According to PBE+U, Ba2CrO6Ru in P63mc has a volume of 13.7 Å³/atom.

According to PBE, B2C2Y in Pbam has a formation energy of -0.43 eV atom⁻¹.

At the HSE06 level, BaSe3Zr in Pnma shows a computed direct band gap of 1.37 eV.

According to r2SCAN+rVV10, Co2F3O in P-3m1 has a volume of 11.3 Å³/atom.

According to DD-RSH-CAM with spin-orbit coupling, Li3LuO3 in Pm-3m has an offset of the lowest direct gap above the band gap calculated with DD-RSH-CAM of 0.15 eV.

According to PBE, LiSr2TcO6 in I4/m has a volumetric mass density of 5.03 g cm⁻³, an energy above the lowest-energy combination of other phases of -78 meV per atom and a cohesive energy Ec of 5.24 eV atom⁻¹.

At the PBE level, Ga4Mg in Cmmm shows a volume of 18.9 Å³/atom.

At the r2SCAN level, Ba2Nb3O9Ti2 in P4/mmm shows a volume of 13.0 Å³/atom.

At the r2SCAN level, K2PbCoO4 in C2 shows a computed energy band gap of 1.16 eV.

At the r2SCAN level, Be2N3P in Cc shows a volumetric mass density of 3.24 g cm⁻³ and a cohesive energy Ec of 5.39 eV atom⁻¹.

According to r2SCAN+rVV10, As2F4O4S in P-4 has a volumetric mass density of 3.14 g cm⁻³, an energy above the lowest-energy combination of other phases of 30 meV per atom and a cohesive energy Ec of 3.94 eV atom⁻¹.

At the r2SCAN level, BiPd3 in Pmma shows a net spin moment of 0.00 μB/atom.

At the PBEsol+DMFT at 600 K with a fixed double counting level, KNi2Se2 in I4/mmm (double counting: fixed, kelvin: 600) shows a magnetic-ion share of the DMFT DOS at the gap edge where that share is smaller (0 if gapless or if a wide band sets the gap) of 0.0 %.

According to r2SCAN, Li3SmMg4 in I-42d (remark: 4f moments left out) has a net spin moment of 0.00 μB/atom.

At the r2SCAN+U+rVV10 level, Cl4Mo in P2/c (remark: the magnetic order is undecided) shows a max. atomic moment of 1.38 Bohr magnetons, a saturation magnetization of 0.19 T and an energy advantage of parallel spin alignment over the best alternative arrangement of 1 meV per magnetic atom.

At the r2SCAN level, HfLuNbO6 in Cc shows a net spin moment of 0.00 μB/atom.

According to PBE, Heusler InPd2Sc in Fm-3m has a bulk modulus B of 119 GPa.

According to r2SCAN, CuF7Fe in P-1 has a formation energy of -1.90 eV atom⁻¹.

According to PBE, HfTaReOs in Pnma has a formation energy of -0.47 eV atom⁻¹.

At the PBE level, TlF in Cmcm shows a formation energy of -1.73 eV atom⁻¹. In the lab, TlF (Pbcm) shows a formation enthalpy of -324.6 kJ/mol (298 K).

At the r2SCAN level, CCoMnSiSm in Cmc21 shows a rigidity modulus of 80 GPa and a Young's modulus (Y) of 200 GPa.

According to r2SCAN, LiLa2TaO6 in C2/m has a volume of 12.8 Å³/atom.

At the r2SCAN+U+rVV10 level, CrO5Ra4 in Cmcm shows a volumetric mass density of 8.18 g cm⁻³ and an energy above the lowest-energy combination of other phases of 28 meV per atom.

At the r2SCAN level, K3Ra2BaSb3 in Imm2 shows a formation energy of -0.94 eV atom⁻¹.